Q: What does r2SCAN+rVV10 give for CaSe(100)/cubic CuI(100)?
A: The interfacial work of separation is 0.610 J/m^2, the shortest interatomic distance across the interface is 2.34 angstrom and the interface dipole Δ is -1.33 eV.

Task: estimate the r2SCAN+rVV10 result for SrCl₂(110)/trigonal La₂O₃(0001).
Answer: interfacial work of separation 0.673 J/m^2, shortest interatomic distance across the interface 2.40 angstrom and interface dipole Δ -0.275 eV

Task: estimate the r2SCAN+rVV10 result for Zr(0001) on BaO-ended BaZrO3(001) (cubic perovskite structure) (remark: this method failed a lab check: a work of adhesion's change between two substrates).
Answer: interfacial work of separation 1.42 J/m^2, work of adhesion (capped at twice the metal surface energy) 1.42 J/m^2 and contact angle 106 deg

Task: estimate the r2SCAN+rVV10 result for CdO(100)/AlF₃(101̄4).
Answer: interfacial work of separation 0.588 J/m^2, shortest interatomic distance across the interface 1.82 angstrom and interface dipole Δ -2.73 eV